{"formula": "clean β-Ga2O3(010) surface", "case": "O atom (in C5HF6O2; bonded to C, and to Ga of the surface) of reacted hexafluoroacetylacetone (enol) (split into C5HF6O2 (on Ga and O) and H (on O)), coverage 0.73 × 10¹⁴ cm⁻²", "xc": "r2SCAN ΔSCF on r2SCAN+rVV10 geometries", "remark": "its lab check passed, but had no case like this; the surface is metastable, as it has a lower form; other products may be lower", "core-level O 1s binding energy (from the vacuum level of the adsorbate-free surface, calibrated to one measured line) [eV]": 537.44, "core-level O 1s binding-energy shift (relative to the substrate's own line) [eV]": 1.10, "initial-state part of the O 1s shift (relative to the substrate's own line) [eV]": 0.34, "final-state (screening) part of the O 1s shift (relative to the substrate's own line) [eV]": 0.76}
{"formula": "Al3Y", "sg": "P63/mmc", "case": "Y on Al's site paired with one Al vacancy", "xc": "PBEsol + transition-state theory with r2SCAN vibrations", "remark": "the same calculation in r2SCAN missed its lab check on diffusion in compounds", "log10 of the defect's own diffusion coefficient in cm²/s at 300 °C (along c)": -14.5}
{"formula": "isolated neutral B–Sb atom pair", "case": "CM-frame energies, classical scattering off the repulsive wall of the lowest electronic state found", "xc": "scalar-relativistic ωB97M-V", "remark": "not checked against measurements", "momentum-transfer cross section (at 100 eV) [Å²]": 2.66, "momentum-transfer cross section (at 300 eV) [Å²]": 1.49, "momentum-transfer cross section (at 1000 eV) [Å²]": 0.695, "momentum-transfer cross section (at 3000 eV) [Å²]": 0.294}
{"formula": "HfZrO4", "sg": "Pc", "case": "N on O's site next to a vacancy of O, polar orthorhombic phase, Hf and Zr in alternate (001) planes, charge 0, spin 1/2, on the O site with 1 Hf and 2 Zr at a mean 2.11 Å and the O site with 2 Hf and 2 Zr at a mean 2.19 Å, about C1 symmetry, nucleus: O with 2 Hf at 2.04 to 2.13 Å and 1 Zr at 2.16 Å, 3.19 Å from the atom with the most spin", "xc": "HSE06", "isotropic ¹⁷O hyperfine coupling a [MHz]": -12.6, "axial ¹⁷O hyperfine coupling b (A∥ = a + 2b) [MHz]": -3.88, "quadrupole coupling eQVzz/h of ¹⁷O [MHz]": 1.39, "field-gradient asymmetry η": 0.73, "net spin on the atom (in its Voronoi cell) [electrons]": 0.048, "net s spin on the atom (in its PAW sphere) [electrons]": 0.002}